[PBEsol] AlHf3C2 MAX phase (space group P63/mmc, hexagonal): formation energy = -0.85 eV/atom
[r2SCAN] Ta3Si (space group P42/n, tetragonal): lattice constant a = 10.17 Å, lattice constant c = 5.191 Å, density = 14.12 g/cm³, mean distance to the nearest neighbour = 2.575 Å, shortest distance from Ta to its first shell of neighbours = 2.567 Å, longest distance from Ta to its first shell of neighbours = 3.218 Å [experiment: a = 10.19, c = 5.17 Å (Ti3P type), density 14.11 g/cm³ (PTi3 type)]
[r2SCAN] BiNaO2 (space group P21/m, monoclinic) (remark: doubtful: it includes the strain energy of another functional's geometry): energy relative to the P4mm structure = -30.38 meV/atom
[r2SCAN] Co3IrSi4 (space group Pm, monoclinic): density of states within about 0.2 eV of the Fermi level = 0.281 states/eV per atom, spin polarisation near the Fermi level = -19.00 %, largest spin moment on one atom = 0.573 μB
[PBEsol] lead zirconate titanate 50/50 (space group I4mm, tetragonal): volume = 13.3 Å³/atom
[PBE] β-tin elemental silicon, +1.5% uniaxial deformation along [110]: density of states within about 0.2 eV of the Fermi level = 0.350 states/eV per atom, mean Fermi velocity = 12.75 10⁵ m/s, energy relative to the unstrained cell = 2.196 meV/atom, uniaxial stress, positive in tension = 2.643 GPa
[r2SCAN] HfRu2NiSi4 (space group Pm), +0.5% uniaxial strain along [001]: volume = 14.3 Å³/atom
[PBE] CaMnAsBi (space group I4/mmm, tetragonal), +1.5% biaxial strain parallel to (001): magnetic moment = 0.00 μB/atom
[PBE] WC-type NbN (space group P-6m2), -0.8% biaxial strain in the (0001) plane: lattice constant a = 2.936 Å, lattice constant c = 2.889 Å, density = 8.232 g/cm³, mean distance to the nearest neighbour = 2.227 Å, shortest distance from Nb to its first shell of neighbours = 2.227 Å, longest distance from Nb to its first shell of neighbours = 2.227 Å [experiment: unstrained NbN (B1 (NaCl), Fm-3m): density 8.43 g/cm³; unstrained NbN (WC type, P-6m2): a = 2.95 Å (Nb-rich limit of homogeneity range)]
[PET-OMAD-S (machine-learned potential)] GaInB2N4 (space group R3m, rhombohedral): elastic constant C44 = 96.75 GPa
[LDA] SrBaOS (space group R3m, rhombohedral): theoretical band gap = 2.07 eV
[RPBE] Sc2O2Te (space group I4/mmm, tetragonal) (remark: without LO-TO splitting): highest zone-center phonon = 522 cm-1